| Crystal | Symmetry | Case | Functional | Remark | Result |
|---|---|---|---|---|---|
| AlAsBN | P-6m2, #187 | - | PBE+D3(BJ) | without LO-TO splitting | highest optical phonon frequency at Γ 961 cm^-1 |
| SnSSe | P-6m2 | on the lattice of WSSe | LDA+SOC | - | electronic density of states near the Fermi level (within about 0.2 eV) 0.472 states/eV per atom |
| InSbSe3 | - | 2D slab | PBE | doubtful | ionization potential 5.41 eV |
| magnesium zinc selenide Mg7ZnSe8 | Cmmm, #65 | - | PBE+U | - | average volume per atom 20.7 Å³ per atom |
| AlN2P | - | 2D slab, biaxial strain ε∥ = +0.8% | PBE+D4 | - | E(ε) − E(0) 2.126 meV/atom; mean in-plane 2D stress (positive = tensile) 2.433 N/m |
| BeCd3S3Se | R3m, #160 | - | LDA | - | calculated VBM–CBM gap 1.29 eV |
| Hf-W compound HfW | P4/mmm, #123 | - | AM05 | - | average volume per atom 18.2 Å³ per atom |
| strontium lead titanium oxide SrPbTi2O6 | I4mm, #107 | under uniaxial strain of -2.25% in the [001] direction, other dimensions fixed | PBEsol | doubtful | min. Ti–1NN distance 1.846 Å; maximum first-shell Ti–neighbour separation r_max 2.056 Å |